Simulation summary

[r²SCAN] YZrGe (P4/nmm, tetragonal) (remark: without LO-TO splitting): ω_max(Γ) = 242 cm-1
[MACE-MPA-0 (machine-learned potential)] Ca2SiGeO6 (Pmc21) (remark: without LO-TO splitting): ω_max(Γ) = 953 cm-1
[GGA-PBEsol] Nb3Mo4 (R-3m, rhombohedral) (remark: without LO-TO splitting): ω_max(Γ) = 250 cm-1
[r²SCAN] Nb (Fddd, orthorhombic) (remark: without LO-TO splitting): ω_max(Γ) = 225 cm-1
[SevenNet-0 (machine-learned potential)] SrGa2O4 (P21/m, monoclinic) (remark: without LO-TO splitting): ω_max(Γ) = 568 cm-1
[GGA-PBEsol] HfAlSi (Fdd2, orthorhombic) (remark: without LO-TO splitting): ω_max(Γ) = 333 cm-1
[r²SCAN] Ba3SnS4 (Pmm2, orthorhombic) (remark: without LO-TO splitting): ω_max(Γ) = 243 cm-1
[GGA-PBEsol] CuPt-ordered GaAlAs2 (R3m), at 1 GPa (remark: without LO-TO splitting): ω_max(Γ) = 364 cm-1